DFT (PBEsol) run on MgTiRhAl in F-43m, No. 216 finished: elastic constant C44 = 103.9 GPa, Poisson's ratio (Hill average) = 0.300, longitudinal speed of sound in a polycrystal = 6.340 km/s, transverse speed of sound in a polycrystal = 3.389 km/s, elastic Debye temperature = 457.9 K
DFT (r2SCAN) run on RbKSr2Sb2 in P4mm finished: mean electronic relative permittivity = 5.403, long-wavelength refractive index (mean over directions) = 2.324
DFT (PBEsol) run on PbSi6C in P3m1, No. 156 finished: volume = 18.3 Å³/atom
DFT (PBEsol) run on BaIr2B2 in Fddd, No. 70 finished: phonon-limited resistivity at 300 K = 33.8 μΩ cm
PET-OMAD-S (machine-learned potential) run on Ti2MoAl2 in Amm2, No. 38 finished: volume = 15.6 Å³/atom
DFT (PBEsol) run on Pb4HgS5 in I4, No. 79 finished: volume = 24.7 Å³/atom
PET-OMat-S+D3(BJ) (machine-learned potential) run on Mg2Cl3Br in Pmm2 finished: volume = 27.1 Å³/atom
DFT (PBEsol) run on Ti5Ir in P4/mmm finished: density of states within about 0.2 eV of the Fermi level = 1.253 states/eV per atom, shear modulus (Hill average) = 62.77 GPa, Young's modulus (Hill average) = 164.2 GPa, elastic constant C11 = 237.1 GPa, elastic constant C12 = 98.76 GPa, elastic constant C13 = 116.1 GPa
DFT (r2SCAN) run on Ba2ErPO6 in Fm-3m, +1.6% uniaxial strain along [110] finished: largest spin moment on one atom = 2.916 μB, energy relative to the unstrained cell = -154.4 meV/atom, uniaxial stress, positive in tension = 3.524 GPa
PET-OMAD-S (machine-learned potential) run on ordered Ta0.5Nb0.5Co2Al3 in I4/mmm, No. 139, +0.5% biaxial strain in the (100) plane finished: energy relative to the unstrained cell = 0.600 meV/atom, mean in-plane stress, positive in tension = 1.463 GPa
DFT (r2SCAN) run on CaZrPbO5 in P-1, No. 2, +1.2% uniaxial strain along [100] finished: longest distance from Pb to its first shell of neighbours = 2.423 Å, mean transverse strain = -0.394 %
PET-OMat-S (machine-learned potential) run on ordered Sr0.5Ca0.5Sb2 in P-1, No. 2, +1% biaxial strain in the (001) plane, other dimensions held finished: energy relative to the unstrained cell = 1.674 meV/atom, mean in-plane stress, positive in tension = 0.840 GPa
DFT (PBEsol) run on Ni2CuAl in P4/mmm, No. 123 finished: resistivity times mean free path, ρλ (mean over directions) = 18.52 10⁻¹⁶ Ω m², resistivity times mean free path, ρλ (in the basal plane) = 23.34 10⁻¹⁶ Ω m², resistivity times mean free path, ρλ (along c) = 13.10 10⁻¹⁶ Ω m², Poisson's ratio (Hill average) = 0.294, longitudinal speed of sound in a polycrystal = 6.326 km/s, transverse speed of sound in a polycrystal = 3.418 km/s
DFT (PBEsol) run on PdTeBr2 in P21/m, No. 11 (remark: doubtful: the gap is so narrow that the bands may be inverted) finished: hole mass (harmonic mean over directions) = 0.607 m_e
DFT (r2SCAN) run on Li3Tl in Fm-3m, No. 225, +0.5% biaxial strain in the (111) plane finished: lowest optical phonon at the zone centre (negative if imaginary) = 178.9 cm⁻¹
r2SCAN+rVV10 run on ordered Ta0.5Nb0.5CoSi in P-4m2, No. 115 finished: volume = 14.6 Å³/atom